gaseous AlBr3⁺, doublet, cation of: aluminium tribromide; ωB97X-D3(BJ); Hirshfeld charge on the Al atom 0.60 e; least positive Hirshfeld charge on one Br atom 0.02 e; most positive Hirshfeld charge on one Br atom 0.19 e; Hirshfeld spin population on the Al atom 0.01; lowest Hirshfeld spin population on one Br atom 0.00; highest Hirshfeld spin population on one Br atom 0.50
dysprosium- and fluorine-doped TiO2 anatase (1 Dy in place of titanium and 1 F in place of oxygen in 8 formula units), lowest-energy ordering found, mechanically free, monoclinic Cm, ideal anatase axes chosen so that a ≤ b; PBEsol on r2SCAN+rVV10 geometries (remark: this method missed its lab check; the anatase cell is probably only metastable); optical permittivity along a 5.76; optical permittivity along b 6.25; optical permittivity along c 5.66
gas-phase dissociative electron attachment e⁻ + Ru(MeCp)(dmpd) → Ru(MeCp)⁻ + dmpd, dmpd: 2,4-dimethylpentadienyl; ωB97M-V//ωB97X-D3(BJ) (remark: not checked against measurements; a ground state's spin is unsure); thermochemical threshold energy at 0 K 4.76 eV
reaction 23 Mo(s) + Mo(CH2CHCHCH2)3(g) → 12 Mo2C(s) + 9 H2(g); optB88-vdW//rev-vdW-DF2 (remark: this method missed its lab check, putting depositions too far uphill); electronic reaction energy -7.61 eV; reaction free energy with each gas at 1 bar (200 °C) -14.26 eV; reaction free energy with each gas at 1 bar (300 °C) -15.19 eV; reaction free energy with each gas at 1 bar (400 °C) -16.16 eV
one Cu interstitial in porous carbon-doped oxide (SiCOH) with a methyl-to-Si ratio of 2/3, +1 charge state, Fermi level at the middle of the gap, averaged over supercells using the most stable site in each; DD-PBE0 on r2SCAN geometries (remark: not checked against measurements; the glass is a bond-switching model); solution energy (against a free Cu atom) -1.98 eV
elementary step CH2CHCCH* + * → CH2CHCC* + H* on Mo(321); rev-vdW-DF2 (remark: not checked against measurements); reaction energy (each species adsorbed separately) -0.11 eV
pristine Rh(111), C atom (in C2CoNO3; bonded to O and Co, and to Rh of the surface; one of 2 alike) of reacted Co(CO)3(NO) (split into C2CoNO3 (on Rh) and CO (on Rh)), surface concentration Γ = 1.01 nm⁻²; r2SCAN+rVV10 (remark: other products may be lower); bond length C-O 1.17 Å; bond length C-Co 1.93 Å; bond length C-Rh (to the surface) 1.94 Å; height above the adsorbate-free surface's top heavy atom 2.1 Å
the gas-phase dissociation B(NMe2)2 → B(NMe2) + NMe2; ωB97M-V//ωB97X-D3(BJ) (remark: not checked against measurements); bond dissociation energy at 0 K 3.15 eV
formation of the WHF2⁺/H⁻ ion pair in electron collisions with free WH2F2 molecules; ωB97M-V//ωB97X-D3(BJ) (remark: not checked against measurements; a ground state's spin is unsure); thermochemical threshold energy at 0 K 10.46 eV
amorphous In-Ga-Zn-O (In:Ga:Zn = 1:3:6), O atom (neighbours Ga at 1.87 Å (which has 4 O), Ga at 1.97 Å (5 O), Ga at 2.01 Å (5 O); 3.34 Å from the defect) at an O vacancy (charge +1; the missing O was bonded to 1 In, 1 Ga and 2 Zn; nearest metals Zn at 1.8 Å, Zn at 1.9 Å, Ga at 2.3 Å, In at 2.5 Å and Zn at 2.8 Å); LAK on r2SCAN geometries (remark: not checked against measurements; a learned potential made the glass; this form is never the stable one in HSE06); isotropic ¹⁷O hyperfine coupling -44.9 MHz; principal ¹⁷O hyperfine value (smallest in size) -37.6 MHz; principal ¹⁷O hyperfine value (middle in size) -37.7 MHz; principal ¹⁷O hyperfine value (largest in size) -59.5 MHz
rutile-structured TiO2 with Ti-site co-substitution of 4 Ga and 4 Sb per 8-f.u. supercell, most stable configuration found, fully relaxed, P-421m symmetry, ideal rutile axes, a ≤ b; r2SCAN+rVV10 (remark: this method missed its lab check; undoped rutile TiO2 comes out much too soft); soft-mode frequency along a 267 cm-1; soft-mode frequency along b 267 cm-1; soft-mode frequency along c 331 cm-1; soft-mode share of the ionic permittivity along a 0.60; soft-mode share of the ionic permittivity along b 0.60; soft-mode share of the ionic permittivity along c 0.16
product-complex minimum on the gas-phase potential energy surface for HN(CH3)2 + Si(OCH3)(OSiH3)3 → Si(OH)(OSiH3)3 + N(CH3)3, singlet; second reactant: a molecular model of a methoxy group; surface modeled: silica; r2SCAN-D4//ωB97X-D3(BJ) (remark: not checked against measurements); enthalpy at 298 K relative to the separated reactants -91.0 kJ/mol
amorphous indium-zinc oxide (1:3 In:Zn), O atom (neighbours Zn at 1.94 Å (which has 4 O), Zn at 1.96 Å (3 O), Zn at 2.16 Å (5 O), In at 2.27 Å (6 O); 2.52 Å from the defect) at an O vacancy (charge +2; the missing O was bonded to 1 In and 3 Zn; nearest metals Zn at 2.1 Å, In at 2.2 Å, Zn at 2.3 Å, Zn at 2.4 Å and In at 3.4 Å); LAK with a full core hole on r2SCAN geometries (remark: such values missed their lab check; a learned potential made the glass; includes a lasting rearrangement of the glass); shift of the onset of the O K-edge absorption (relative to the same atom without the defect) -0.08 eV; shift of the centroid of the O K-edge absorption (relative to the same atom without the defect) -0.21 eV
rutile GeO2, hydrogen interstitial defect (H_{i}), charge +1, atom: Ge with 6 O at 1.83 to 2.01 Å, 2.4 Å from the defect; r2SCAN ΔSCF (remark: such values missed their lab check); core-level Ge 2p binding-energy shift (relative to the perfect crystal) 0.58 eV; initial-state part of the Ge 2p shift (relative to the perfect crystal) 0.59 eV; final-state (screening) part of the Ge 2p shift (relative to the perfect crystal) -0.01 eV
Ti-doped polar orthorhombic HfO2 (Pca2₁) with Ti on 6.25% of cation sites, ε_biax = -1%, (001) film, one Hf30Ti2O64 SQS, monodomain, axes: 1 long, 3 along P (P = 0 in fluorite); LDA (remark: not checked against measurements); elastic constant C11 458 GPa; elastic constant C22 422 GPa; elastic constant C33 419 GPa; elastic constant C23 149 GPa; elastic constant C13 144 GPa; elastic constant C12 192 GPa
amorphous InGaZnO4, O atom (bonded to 1 In, 1 Ga and 1 Zn at 1.82 to 2.05 Å), defect-free, quenched sample 5; r2SCAN with semicore states (remark: such values missed their lab check; a learned potential made the glass); quadrupole coupling C_Q of ¹⁷O 4.67 MHz
amorphous indium-gallium oxide (1:5 In:Ga), Ga atom (neighbours O at 1.81, 1.86 and 1.87 Å; nearest metal Ga at 2.69 Å; 1.21 Å from the defect) at an O vacancy (charge +1; the missing O was bonded to 3 Ga; nearest metals Ga at 1.2 Å, Ga at 1.8 Å, Ga at 3.3 Å, Ga at 3.6 Å and Ga at 3.6 Å); r2SCAN (remark: not checked against measurements; a learned potential made the glass; this method's Ga and In couplings were 30 to 70% too small in two measured radicals; the isotropic part lacks core polarization; this form is never the stable one in HSE06); isotropic ⁶⁹Ga hyperfine coupling 1176 MHz; principal ⁶⁹Ga hyperfine value (smallest in size) 1130 MHz; principal ⁶⁹Ga hyperfine value (middle in size) 1137 MHz; principal ⁶⁹Ga hyperfine value (largest in size) 1261 MHz
zinc-blende GaAs [F-43m], vacancy of Ga, net spin 2 μB at charge -1 and 1 μB at charge -2; r2SCAN; mass-weighted displacement ΔQ between the charge states (-1/-2) 2.23 amu^½ Å; largest displacement of an atom between the charge states (-1/-2) 0.09 Å
a-SiO2 with an OH site density of 4.1 sites/nm², reaction PH2(tBu) → C4H10P* + H* (by P-H scission, with the H going to the surface's O, opening one of the surface's Si-O bonds; PH2(tBu) = (tert-butyl)phosphine), simulation cell cross-section 1.45 nm²; ωB97M-V//r2SCAN+rVV10 (remark: not checked against measurements; one patch of a glass that a learned potential made; the slab has a lower form); reaction energy (from the separated reactants to the adsorbed products) 0.50 eV
adsorbed O2 on β-Ga2O3(010) after fluorination to 2.9 terminal plus 8.7 bridging F per nm², not dissociated, surface concentration 0.73E14 cm-2; r2SCAN+rVV10 (remark: the surface is metastable, as it has a lower form); deformation energy of the surface 0.03 eV; deformation energy of the adsorbate 0.00 eV; interaction energy of the deformed adsorbate and surface -0.34 eV; nonlocal dispersion term of the adsorption energy -0.14 eV; zero-point energy change on adsorption 0.03 eV; highest harmonic wavenumber of the adsorbate 1619 cm-1
amorphous In-Ga-Zn-O (In:Ga:Zn = 1:2:1), O atom (of a hydroxyl; neighbours Ga at 2.03 Å (which has 5 O), Ga at 2.05 Å (5 O), Zn at 2.22 Å (5 O); H at 0.981 Å; 0.98 Å from the defect) at interstitial H (charge +1; as a hydroxyl; nearest metals Ga at 2.4 Å, Ga at 2.4 Å, Zn at 2.4 Å, Ga at 2.7 Å and Zn at 2.9 Å); r2SCAN (remark: such values missed their lab check; a learned potential made the glass); quadrupole coupling C_Q of ¹⁷O -5.18 MHz; field-gradient asymmetry η 0.74
Si–Si bond cleavage in the silicon cluster model SiH3-SiH3 by H2F3⁻ in aqueous solution, microsolvated by 3 extra waters, 1 mol/L etchant, associative route; r2SCAN-D4/SMD//B3LYP-D4 (remark: this method missed its lab check); Gibbs energy barrier at 25 °C (largest rise from the reactants or any minimum reached first) 86.3 kJ/mol; log10 of the Eyring rate per bond in s⁻¹ (25 °C, 1 mol/L of etchant) -2.3
the gas-phase reaction SiH2Cl2 → SiHCl2 + H; a collision-limit estimate on r2SCAN-D4//PBE0-D3(BJ) with Lindemann falloff (remark: not checked against measurements); log10 of an upper bound on the rate constant in s⁻¹ (300 °C, in 100 Pa of N2) -18.3
ZrO2 [Pca21], Ta on Zr's site; DD-RSH-CAM (remark: spin-orbit coupling matters here, and is left out; less sure for a partly filled d or f shell; this method missed its lab check); transition level above valence band (+1/0) 5.29 eV; transition level below conduction band (+1/0) 1.18 eV; transition level above valence band (0/-1) 5.58 eV; transition level below conduction band (0/-1) 0.89 eV